Computed values

α-cristobalite SiO2(101) surface with 4.9 single silanol groups/nm², reaction O-InMe2* + MeOH → O-InMe(OMe)* + CH4 (co-reactant's ligand exchange; following O-H* + InMe3 → O-InMe2* + CH4; the grafted In is bonded to one O and one OH of the surface), 1.63 nm² cell | transition-state theory on HSE06-D3(BJ)//r2SCAN+rVV10 with a ωB97M-V cluster correction (remark: r2SCAN+rVV10 missed its lab check on barriers) | log10 of the rate constant of crossing the barrier in s⁻¹ (from the adsorbed state, 100 °C): -3.4 | log10 of the rate constant of crossing the barrier in s⁻¹ (from the adsorbed state, 200 °C): -0.1 | log10 of the rate constant of crossing the barrier in s⁻¹ (from the adsorbed state, 300 °C): 2.1 | log10 of the rate constant of crossing the barrier in s⁻¹ (from the adsorbed state, 400 °C): 3.6
ordered Ga0.75Al0.25P [P-43m, no. 215], copper incorporated on the aluminum sublattice (CuAl), an ordered alloy | r2SCAN | distance from the Cu atom to its nearest neighbour, P (charge +1): 2.30 Å | displacement of the Cu atom from the lattice site (charge +1): 0.01 Å | distance from the Cu atom to its nearest neighbour, P (charge -1): 2.29 Å | displacement of the Cu atom from the lattice site (charge -1): 0.02 Å | distance from the Cu atom to its nearest neighbour, P (charge -2): 2.27 Å | displacement of the Cu atom from the lattice site (charge -2): 0.01 Å
Ca/Nb co-doped orthorhombic Pbcn HfO2 with 6.25% Ca and 12.5% Nb on the cation sites, stress-free, one quasi-random Hf26Nb4Ca2O64 cell | PBEsol (remark: not checked against measurements) | computed band gap (counting any defect levels): 3.23 eV
TiN(111)/Hf0.5Zr0.5O2 (orthorhombic)/TiN(111) + 5.6 O/nm², O atom (bonded to 2 Hf at 2.10 to 2.29 Å and 3 Ti at 2.14 to 2.40 Å; 3.3 Å from the defect's centre; 1.5 Å outside the electrode's outer plane that the polarization points towards) at F on O's site (3.8 Å into the orthorhombic Hf0.5Zr0.5O2 from the electrode's outer plane that the polarization points towards) in a stack | PBEsol ΔSCF on r2SCAN geometries (remark: atoms' shifts narrowly missed their lab check; one small model of the interface; the oxide has a head-to-head domain wall; the shift's zero is unsure by a few tenths of an eV) | core-level O 1s binding-energy shift (relative to the mean line 3 to 5.5 Å from the metal in the orthorhombic Hf0.5Zr0.5O2 without the defect): 0.21 eV | initial-state part of the O 1s shift (relative to the mean line 3 to 5.5 Å from the metal in the orthorhombic Hf0.5Zr0.5O2 without the defect): 0.72 eV | final-state (screening) part of the O 1s shift (relative to the mean line 3 to 5.5 Å from the metal in the orthorhombic Hf0.5Zr0.5O2 without the defect): -0.51 eV
otherwise clean GaAs(110), reaction C2H5* + H* → C2H6(g) (recombinative desorption) at two bonded surface atoms (Ga-C2H5 and As-H), 1.35 nm² cell | rev-vdW-DF2//r2SCAN+rVV10 (remark: not checked against measurements) | reaction energy (to the separated products): -0.26 eV | reaction energy (to the adsorbed products, before desorption): -0.47 eV | desorption energy of the gaseous product: 0.21 eV
Ru(0001) with 0.25 ML of O in hcp hollows, (2×2), band of the antisymmetric Hf-N stretch of N bonded to two C and Hf (mixed with the skeletal bend at N bonded to two C and Hf; rock of CH3 bonded to N; one mode per cell) at the reacting site after the step Hf(NMe2)4 → Hf(NMe2)3* + NMe2*, 1.0 nm² cell | rev-vdW-DF2 (remark: such values missed their lab check in r2SCAN+rVV10; the product may have lower forms) | harmonic wavenumber: 516 cm-1
bare monoclinic-phase HfO2 (001) substrate, C atom (in C4H10Al; bonded to 3 H and C; one of 2 alike) of reacted AlEt3 (split into C4H10Al (on Hf and O) and C2H5 (on Hf)), coverage 0.95 per nm² | HSE06 ΔSCF on r2SCAN+rVV10 geometries (remark: not checked against measurements; the surface is metastable, as it has a lower form; other products may be lower) | core-level C 1s binding-energy shift (relative to C bonded to 3 H and C in gaseous AlEt3): -0.61 eV
molybdenum (Mo) [Im-3m, no. 229], ordered alloy with Hf on 1 of 16 Mo sites, neutral Mo15Hf cell of symmetry Pm-3m, in tension along [100], other stresses relaxed | PBEsol | true tensile stress (at 12.5% tensile strain): 28.1 GPa | true tensile stress (at 15% tensile strain): 27.5 GPa
CoSi [P213], free-standing 0.76 nm thick (111) film, 12 atomic layers, unlike faces with the top one Co-terminated and cut 0.71 Å above the next Si layer, with 3 H atoms/nm² adsorbed in an ordered layer on the top face, 300 K, current along [10-1], by projection on atomic spheres | r2SCAN (remark: magnetic here, unlike the bulk, perhaps spuriously; functionals differ widely on its moments; very sensitive to the Fermi level) | share of the ballistic conductance (layer 12 from the top, Si): 2.7 %
MFM capacitor at V = 0 (film: Pca21 ZrO2 (001), both electrodes: Ru (0001)), 8 cation planes thick, hcp Ru strained to fit the film, abrupt single-domain model, polarization counted from cubic fluorite | TASK on r2SCAN+rVV10 geometries (remark: the same calculation in r2SCAN+rVV10 missed its lab check; the electrode is strained by up to 5.5%; includes any change in the interface's bonding) | change in the electron barrier on polarization switching (pointing away from the electrode minus toward it): -0.53 eV
sapphire (aluminum oxide), germanium incorporated on the aluminum sublattice paired with the oxygen self-interstitial (Ge_Al–O_i), charge 0, spin 1/2, about C1 symmetry, nucleus: Ge with 6 O at 1.83 to 2.03 Å, part of the defect, 2.77 Å from the atom with the most spin | r2SCAN on HSE06 geometries (remark: this charge is never the stable one) | quadrupole coupling eQVzz/h of ⁷³Ge: 30.3 MHz | net spin on the atom (in its Voronoi cell): -0.006 electrons
wurtzite aluminum nitride, zirconium incorporated on the aluminum sublattice (ZrAl), charge -1, spin 1, about C3v symmetry | DD-PBE0 on HSE06 geometries | net spin on all the Al atoms: 0.45 electrons | net spin on all the N atoms: 0.48 electrons | net spin on all the Zr atoms: 1.08 electrons
the gas-phase dissociative ionization e⁻ + CoCp(CO)(NCMe) → Co(CO)(NCMe) + Cp⁺ + 2 e⁻, NCMe: acetonitrile | r2SCAN-D4//ωB97X-D3(BJ) (remark: not checked against measurements; a ground state's spin is unsure) | thermochemical threshold energy at 0 K: 11.14 eV
clean Ge(100)-p(2×2) buckled-dimer surface after addition of 9.4 F atoms per nm², recoil ejection of F from the surface, kick along the outward normal to the F atom, which has 1 F-Ge bond to the surface and is outermost, 1.28 nm² cell at 0 K | PBEsol on r2SCAN geometries (remark: the same calculation in r2SCAN missed its lab check on differences between elements' cohesive energies) | frozen-atom removal energy (to take neutral F far away with every atom frozen): 5.25 eV
V_O+H complex in a-GaZnO with Ga:Zn = 2:1, charge 0, with H bonded to Zn at 1.76 Å, Ga at 1.80 Å, and 2.64 Å from the nearest O | r2SCAN (remark: a learned potential made the glass) | Bader charge of H: -0.46 e
6-layer stack of BN in Ab Bc Ca Ab Bc Ab stacking, sites lettered from the bottom, anions in capitals | rev-vdW-DF2 with spin-orbit coupling (remark: not checked against measurements) | valence band maximum relative to the vacuum above (at K): -5.613 eV | share of the valence band maximum on layer 1 from the bottom: 100 % | share of the valence band maximum on layer 2 from the bottom: 0.00 % | share of the valence band maximum on layer 3 from the bottom: 0.00 % | share of the valence band maximum on layer 4 from the bottom: 0.00 % | share of the valence band maximum on layer 5 from the bottom: 0.00 %
bulk BP (F-43m) in which Ge substitutes for 6.25% of the B (N_Ge = 2.7×10²¹ cm⁻³), periodic array of neutral dopants, at the undoped r2SCAN lattice, no spin-orbit coupling | HSE06 on r2SCAN geometries (remark: not checked against measurements; the Fermi level is uncertain) | Fermi level above the conduction band edge: 0.499 eV
Pt(MeCp)Me3 adsorbed on amorphous InGaZnO4 with 6.9 OH per nm², coverage 0.86 per nm², intact | r2SCAN+rVV10 (remark: not checked against measurements; partly dissociated, with a bond stretched by over 18%; one small patch, and a learned potential made the glass; the surface is metastable, as it has a lower form; a bond of the surface opens) | adsorption energy (negative if bound): -1.09 eV
amorphous indium gallium zinc oxide with an atomic ratio of In:Ga:Zn = 3:1:1, In atom (bonded to 6 O at 2.08 to 2.61 Å), defect-free, quenched sample 7 | r2SCAN with semicore states (remark: such values missed their lab check, which had only other elements; a learned potential made the glass) | quadrupole coupling C_Q of ¹¹⁵In: 302 MHz
gaseous c-C5F8, name: octafluorocyclopentene | G0W0@ωB97X-D3(BJ)//ωB97X-D3(BJ) | binding energy of occupied level 7 (counted from the highest, with levels of like energy grouped): 16.9 eV | binding energy of occupied level 8 (counted from the highest, with levels of like energy grouped): 17.4 eV | binding energy of occupied level 9 (counted from the highest, with levels of like energy grouped): 17.8 eV | binding energy of occupied level 10 (counted from the highest, with levels of like energy grouped): 18.4 eV | binding energy of occupied level 11 (counted from the highest, with levels of like energy grouped): 19.7 eV | binding energy of occupied level 12 (counted from the highest, with levels of like energy grouped): 20.0 eV
gaseous CdMe2, name: dimethylcadmium | binary-encounter-Bethe (BEB) theory on G0W0 levels//ωB97X-D3(BJ) (remark: not checked against measurements) | electron energy at the peak of the ionization cross section: 74 eV
bixbyite indium(III) oxide, ruthenium incorporated on the indium sublattice (RuIn), on the In site with 6 O neighbours at a mean 2.18 Å, net spin 3 μB at charge +2 and 2 μB at charge +1 | HISS | mass-weighted displacement ΔQ between the charge states (+2/+1): 1.56 amu^½ Å | largest displacement of an atom between the charge states (+2/+1): 0.10 Å
gas-phase dissociative ionization e⁻ + CoEt(CO)4 → Co(CO)4⁺ + C2H5 + 2 e⁻ | B2GP-PLYP-D3(BJ)//ωB97X-D3(BJ) (remark: not checked against measurements; the double hybrid and the other functionals disagree; a ground state's spin is unsure) | thermochemical threshold energy at 0 K: 10.51 eV
HfO2/SiO2 (IL)/Si(110), O atom (bonded to 2 Si at 1.60 Å with an angle of 153°; 2.3 Å from the defect's centre; 1.9 Å into the amorphous SiO2 from the SiO2/HfO2 interface nearest the channel's lower face) at interstitial H (charge -1; 0.6 Å into the amorphous SiO2 from the SiO2/HfO2 interface nearest the channel's lower face) in a stack | r2SCAN ΔSCF on HSE06 geometries (remark: atoms' shifts narrowly missed their lab check; one small model of the interface) | core-level O 1s binding-energy shift (relative to the same atom without the defect): -0.74 eV
interstitial O in amorphous In-Ga-Zn oxide (In:Ga:Zn = 4:1:1) | HSE06 (remark: a learned potential made the glass; not checked against measurements; it may sooner change its charge at most sites; a lower hop is often missed) | standard deviation over sites of the lowest single-hop barrier (charge -2, the spare oxide ion moves on): 0.40 eV | standard deviation over sites of the lowest single-hop barrier (charge 0, the O-O bond passes to another pair of O): 0.17 eV
clean TiN(100) slab, O atom (in CO; bonded to C) of the adsorbed product of the step CCTBA → CO* + C11H10Co2O5* (CCTBA dissociates at its Co-C bond), coverage 0.86 per nm² | PBEsol ΔSCF on r2SCAN+rVV10 geometries (remark: its lab check passed, but had no case like this; the product may have lower forms) | core-level O 1s binding energy (from the Fermi level, calibrated to one measured line): 533.21 eV
vapor-phase conversion of MoBr4 and SiH2Cl2 into MoHBr3 and SiHBrCl2 by exchange of ligands | ωB97X-D3(BJ) | Mo-H distance (new bond in the first product): 1.65 Å | Mo-H Mayer bond order (new bond in the first product): 0.97 | Hirshfeld charge on the Mo in the first product: 0.47 e | Si-Br distance (new bond in the second product): 2.19 Å | Si-Br Mayer bond order (new bond in the second product): 1.21 | Hirshfeld charge on the Si in the second product: 0.33 e
elementary step Rh(CH2CHCH2)(CO)2* + H* ⟶ Rh(CO)2* + CH3CHCH2* on H-precovered Rh(111) at 9.9 H per nm², 1.01 nm² cell | RPBE//rev-vdW-DF2 (remark: the saddle has no imaginary mode on a rigid slab; the barrier may be too low, as DFT didn't follow the whole path; DFT didn't follow the whole path; the saddle is mainly another motion than the bond's breaking) | activation barrier from the separately adsorbed reactants: 1.48 eV
hafnium (Hf) [P63/mmc, no. 194], bismuth diffusion by exchange with a vacancy, on Hf's site, paired with a vacancy of Hf | r2SCAN | magnetic moment of Bi (at the transition state): 0 μB | relaxation volume (at the transition state): -2.9 Å³ | shortest Bi-Hf distance (at the transition state): 2.93 Å
GaSb:Be (F-43m, N_Be = 5.5×10²⁰ cm⁻³, 3.12% of Ga sites), periodic array of neutral dopants, at the undoped r2SCAN+rVV10 lattice, no spin-orbit coupling | LAK on r2SCAN geometries (remark: not checked against measurements) | Fermi level below the valence band edge (undoped host with as many holes in rigid bands): 0.255 eV | density of states at the Fermi level (undoped host with as many holes in rigid bands): 3.4e+21 per eV per cm³
homogeneous gas-phase protolytic reaction between BI(CH3)2 and HI producing BI2CH3 and CH4 | ωB97X-D3(BJ) | activation entropy at 298 K and 1 bar (from separated reactants, singlet path): -159.1 J/(mol K) | zero-point contribution to the activation enthalpy (from separated reactants, singlet path): 6.6 kJ/mol
gas-phase silylation Ni(tmeda)Cl2 + SiHCl3 → Ni(SiCl3)(tmeda)Cl + HCl, tmeda: tetramethylethylenediamine | ωB97M-V//ωB97X-D3(BJ) (ωB97X-V for some structures) (remark: not checked against measurements) | activation enthalpy at 298 K (from separated reactants, triplet path): 126.1 kJ/mol